r2SCAN+rVV10 gives the (101) surface of Ca4BiSbO in I4mm (ending in half a plane of CaO over Ca) a mean surface energy of 0.93 J/m² and a mean tensile surface stress averaged over directions of -0.1 N/m.

r2SCAN+rVV10 with HSE06 band edges predicts that bromine on the tellurium site in Ga2Te5 (digallium pentatelluride) in Cmc21 (Wyck. 4a, frac. coords. 0 0.14 0.57) has a transition level above valence band (+1/-1) of 0.93 eV and a transition level below conduction band (+1/-1) of 0.31 eV.

r2SCAN+rVV10 with HSE06 band edges predicts that nitrogen on the selenium site in orthorhombic lithium selenoindate (4a (0.08, 0.63, 0.38), allowed μ_i giving the lowest defect ΔH_f) has a formation energy with Fermi level at valence band top (charge +2) of 2.82 eV, a formation energy with Fermi level at valence band top (charge +1) of 3.21 eV, a formation energy with Fermi level at valence band top (charge 0) of 2.86 eV and a formation energy with Fermi level at valence band top (charge -1) of 3.86 eV.

r2SCAN+rVV10 gives a Sn2WO5(110) slab in P21/c (top layer SnO, then O, half a plane of Sn2O2 and SnWO) a surface energy of 0.29 J/m2.